Simulation summary

Task: estimate the AM05 result for Ta$_{2}$V$_{3}$ in Fmmm (pressurized to 12 GPa).
Answer: density of states within about 0.2 eV of the Fermi level 1.283 states/eV per atom

Q: What does TM give for Ca$_{2}$PdAl$_{3}$ in R$\bar{3}$m?
A: The density of states within about 0.2 eV of the Fermi level is 0.491 states/eV per atom.

Task: estimate the DFT (LDA) result for Ir$_{7}$Cu in Fm$\bar{3}$m (remark: doubtful).
Answer: density of states within about 0.2 eV of the Fermi level 1.363 states/eV per atom

Q: What does rMS-RPBEl give for Ga5PSb4 in R3m?
A: The density of states within about 0.2 eV of the Fermi level is 0.033 states/eV per atom.

Task: estimate the hybrid DFT (HSE06) result for NiCuZnAl in P4mm.
Answer: density of states within about 0.2 eV of the Fermi level 0.255 states/eV per atom and mean Fermi velocity 10.66 10⁵ m/s

Task: estimate the DFT (LDA) result for BaAl in Imma.
Answer: density of states within about 0.2 eV of the Fermi level 0.668 states/eV per atom and mean Fermi velocity 4.719 10⁵ m/s

Q: What does r2SCAN+rVV10 give for Sc$_{3}$InO in Pm$\bar{3}$m?
A: The density of states within about 0.2 eV of the Fermi level is 0.640 states/eV per atom.

Task: estimate the hybrid DFT (HSE06) result for Sc2AsSe in R-3m.
Answer: density of states within about 0.2 eV of the Fermi level 0.337 states/eV per atom and mean Fermi velocity 6.781 10⁵ m/s

Q: What does r2SCAN+D3(BJ)-ATM give for ordered Ti$_{0.5}$Zr$_{0.5}$SnAs in P4mm (with the lattice vectors of TiZrSn$_{2}$Sb$_{2}$)?
A: The density of states within about 0.2 eV of the Fermi level is 0.508 states/eV per atom.

Task: estimate the hybrid DFT (HSE06) result for Ti2Rh in I4/mmm (-1% biaxial strain in the (100) plane).
Answer: density of states within about 0.2 eV of the Fermi level 0.319 states/eV per atom, mean Fermi velocity 5.528 10⁵ m/s, energy relative to the unstrained cell 3.348 meV/atom and mean in-plane stress, positive in tension -3.652 GPa

Task: estimate the r2SCAN+SOC result for Nb$_{4}$ZnC$_{2}$S in P$\bar{6}$m2.
Answer: density of states within about 0.2 eV of the Fermi level 0.471 states/eV per atom

Q: What does TPSS give for Al$_{5}$N$_{4}$P in Imm2?
A: The density of states within about 0.2 eV of the Fermi level is 0.055 states/eV per atom.